Task: estimate the LAK on r²SCAN geometries result for an O atom (bonded to 2 In and 1 Zn at 1.95 to 2.14 Å) in amorphous InGaZnO_x (In/Ga/Zn molar ratio 5/1/3) (no defects, quench #2) (remark: such values missed their lab check; a learned potential made the glass).
Answer: C_Q (e²qQ/h) of ¹⁷O 4.28 MHz

Q: What does RPBE ΔSCF on r²SCAN+rVV10 geometries give for a surface Ru atom (bonded to O and 9 Ru, and to O of the adsorbate; 1.1 Å below the adsorbate-free surface's top heavy atom; one of 2 alike) beside intact adsorbed hexafluoroacetylacetone (enol) on O(2×2)/Ru(0001) surface with hcp-site O at 1/4 ML coverage (at a coverage of 0.99/nm²) (remark: its lab check passed, but had no case like this)?
A: The binding energy Eb of the ruthenium 3d5/2 level with respect to the Fermi energy after calibration to one experimental line is 280.20 eV and the Ru 3d5/2 CLS relative to the substrate component is 0.20 eV.

Q: What does HSE06 ΔSCF on r²SCAN+rVV10 geometries give for a C atom (in C7H8OSi; bonded to 3 H and O) of the adsorbed product of the step O-H* + O-SiPh(OMe)2* → (O)2SiPh(OMe)* + MeOH (earlier: SiPh(OMe)3 binds at O-H and loses OMe as MeOH) on amorphous SiO2 with 4.1 OH groups/nm² (at a coverage of 0.69/nm²) (remark: not checked against measurements; one small patch, and a learned potential made the glass; the surface is metastable, as it has a lower form; the product may have lower forms)?
A: The core-level C 1s binding-energy shift (relative to C bonded to 3 H and O in gaseous SiPh(OMe)3) is 0.15 eV.

Q: What does RPBE give for epsilon-NiIn (space group P6/mmm, No. 191) (remark: not checked against measurements)?
A: The combined area of the spin-up and spin-down Fermi surfaces is 22.3 Å⁻², the ⟨vF⟩ is 6.48 ×10⁵ m/s and the density of states at the Fermi level is 0.479 states/(eV atom).

Task: estimate the r²SCAN+rVV10 result for H2 adsorbed on a full inhibitor layer of butylphosphonic acid (bound by BuPO3H2 + OH* → PC4H10O3* + H2O; 4.5 per nm²) on hydroxylated monoclinic ZrO2(-111), with 4.5 bridging OH per nm² (1.33 nm² cell) (remark: the reference surface relaxed to a lower form).
Answer: shortest H_mol···H_surf contact 2.65 angstrom and adsorbate net charge from Bader analysis 0.00 e

Q: What does PBEsol on r²SCAN+rVV10 geometries give for a free-standing (001) film of 6 cation layers cut from polar orthorhombic (Pca21) ZrO2 (polar axis c, 1×2 cell, with 2 × (OH⁻ added on the positive face and H⁺ added on the negative face), doped with 1 Al for Zr and 1 interstitial H per 53 Å² cell, dopants in the outermost cation layer at the polarization's negative face) (remark: not checked against measurements; sensitive to the arrangement of H)?
A: The change in vacuum-level offset upon doping (positive-polarization face minus negative-polarization face) is -1.35 eV.

Q: What does r²SCAN+rVV10 give for (3-aminopropyl)triethoxysilane adsorbed on W(110), with half a layer of O in threefold hollows (2×1) (adsorbed without dissociation, 0.59/nm²)?
A: The deformation energy of the surface is 0.30 eV, the adsorbate distortion energy is 0.20 eV, the interaction energy between the distorted adsorbate and distorted surface is -2.74 eV and the nonlocal dispersion component of E_ads is -0.87 eV.

Q: What does r²SCAN give for the F_i defect in Al3Sc (space group Pm-3m, No. 221) (competing low-energy geometry, F–Al coordination number 2, d(F–nearest ideal Al site) = 1.48 Å) (remark: rough, from a coarse k-mesh)?
A: The trace of the relaxation volume tensor is 13.0 Å^3.

Task: estimate the r²SCAN+rVV10 result for the etch step *NH + HCl(g) → Cl (on 1 Ga) + *NH-H (HCl splitting its H-Cl bond) on (10-10) face of GaN with one F adsorbed on each topmost Ga site and one H on each topmost N site (cell area 0.99 nm²) (remark: not checked against measurements).
Answer: energy change on adsorption of the intact reactant (negative if bound) -0.50 eV and reaction energy from separated reactants to product 0.87 eV

Q: What does ωB97X-D3(BJ) give for gaseous GeCl2I2⁺ (doublet, cation of: dichlorodiiodogermane)?
A: The Ge–Cl interatomic distance (central atom to ligand) is 2.073 angstrom, the Ge–I interatomic distance (central atom to ligand) is 2.500 angstrom, the chlorine–germanium–chlorine angle is 115 deg, the Cl–Ge–I valence angle is 114 deg and the iodine–germanium–iodine angle is 80 deg.

Task: estimate the PBEsol on HSE06 geometries result for Al on Zr's site next to a vacancy of O in HfZrO4 (space group Pc) (polar orthorhombic phase, Hf and Zr in alternate (001) planes, charge +2, spin 1/2, on the O site with 2 Hf and 2 Zr at a mean 2.19 Å, about C1 symmetry, nucleus: Zr with 7 O at 2.04 to 2.29 Å, 3.69 Å from the atom with the most spin) (remark: the isotropic part is numerically unsure by about 3 MHz; the isotropic part lacks core polarization).
Answer: isotropic hyperfine parameter a for zirconium-91 4.43 MHz

Task: estimate the HSE06 (relaxed in HSE06) result for (O2)_i in amorphous In–Ga–Zn–O (In:Ga:Zn = 2:1:2) (void-edge site that at charge 0 holds triplet O2 bound end-on to Zn, O–Zn = 2.45 Å, distal O not bonded to a metal, Fermi energy at the conduction band bottom, O2 gas as reference) (remark: a learned potential made the glass; not checked against measurements, and a related check on crystals missed; without dispersion; one site in one model).
Answer: E_form, charge state -1 0.87 eV and E_form, charge state -2 0.60 eV